Calculated properties

Q: What does ωB97X-D3(BJ) give for gaseous PtOCl (name: chlorooxoplatinum) (remark: a ground state's spin is unsure)?
A: The interatomic distance d(Pt-O) is 1.714 Å, the interatomic distance d(Pt-Cl) is 2.171 Å and the θ(Cl–Pt–O) is 148 deg.

Q: What does ωB97X-D3(BJ) give for the product complex of the gas-phase ligand exchange Pt(acac)2 + AlH(CH3)2 → PtH(acac) + Al(acac)(CH3)2 (singlet; acac: acetylacetonate)?
A: The d(Pt–O) for the bond broken by the reaction is 3.30 Å, the Pt-O Mayer bond order (bond broken by the reaction) is 0.05, the d(Al–H) for the bond broken by the reaction is 3.19 Å, the Al-H Mayer bond order (bond broken by the reaction) is 0.00, the d(Pt–H) for the bond formed by the reaction is 1.55 Å and the Mayer bond order of the Pt–H bond formed in the reaction is 0.98.